Computed values

| Formula | Case | Theory | Remark | Result |
|---|---|---|---|---|
| aqueous cleavage of the Hf-O bond of Hf(OH)3-OTi(OH)3 (a cluster model of doped or mixed HfO2) by H2O2 (keeping its O-O bond) | 3 additional explicit water molecules, 1 M etchant, pathway in which the metal first binds the incoming group | ωB97M-V/SMD//B3LYP-D4 | this method missed its lab check; includes the metal's uptake of water; the metal may hold too few waters; forms with a further bridge, which can be much lower, were left out | Gibbs energy of the product complex relative to the separated reactants (25 °C) -18.4 kJ/mol |
| gaseous Rh(PF3)⁺ | triplet, cation of: (trifluorophosphine)rhodium | ωB97M-V//ωB97X-D3(BJ) | the singlet is spin-contaminated, so the true gap is probably about twice this | electronic energy of the singlet relative to the triplet 0.22 eV |
| gas-phase reaction GeBr4 + NH3 → GeBr3(NH2) + HBr | - | transition-state theory on ωB97M-V//PBE0-D3(BJ) | not checked against measurements; the barrier from the reactants' complex may be much higher | log10 of the rate per molecule in s⁻¹ under 100 Pa of the co-reactant (200 °C) -4.8; log10 of the rate per molecule in s⁻¹ under 100 Pa of the co-reactant (300 °C) -3.5; log10 of the rate per molecule in s⁻¹ under 100 Pa of the co-reactant (400 °C) -2.6 |
| WSi2 (C11b), (103)[010] symmetric tilt GB, Al on Si site | one solute per 1.00 nm² of boundary area | RPBE | not checked against measurements | Rice-Wang change in the work of separation per solute atom (negative if embrittling) (solute at its most stable site on either fracture surface) 0.38 eV |